crystal; symmetry; system; functional; remark; result
Cd3Zn2S2Se3; Cm; As substituting for Se (next to 1 Cd and 3 Zn), 1 in 9; HSE; -; calculated energy gap between occupied and unoccupied states 0.000 eV
cubic HgLiK2F6; Fm-3m, cubic; -; r²SCAN-L; -; heat of formation -2.26 eV per atom
orthorhombic ordered In0.5Al0.5P0.5As0.5(100) surface; Pmn21, orthorhombic; slab thickness = 10.2 Å; WC; -; calculated minimum direct band gap 1.079 eV
cubic PdMoHf2; Fm-3m, cubic; neutral Pd-site vacancy (V_Pd), relative to the pure elements, supercell of 32 atoms; HSE; doubtful: it includes the strain energy of another functional's geometry; formation energy E_f 3.67 eV
orthorhombic Pd3ZnAu10W2; Amm2, orthorhombic; -; TM; -; calculated band gap Eg 0.00 eV
CoRh; -; (110)-cut slab, roughly 9 Å in thickness, a {100} face of the cubic parent, outermost cobalt substituted with nickel; GGA-PBEsol; -; "spin polarisation of the electronic states near the Fermi level -12.87 %; maximum local spin moment 1.814 Bohr magnetons"
triclinic TiCsSeS2(100) surface; P-1, triclinic; slab thickness = 10.8 Å; HSE; -; CBM depth below vacuum 3.54 eV
tetragonal Ta2TiSi2; P4/mbm, tetragonal; Sb substitutional on Si (Sb_Si), sublattice concentration 1/12; r²SCAN; -; "length of lattice vector a 6.674 Å; cell length c 3.523 Å; doped-site bond distance d_avg, averaged over the 9 nearest neighbours 2.719 Å; change in average atomic volume 2.296 %"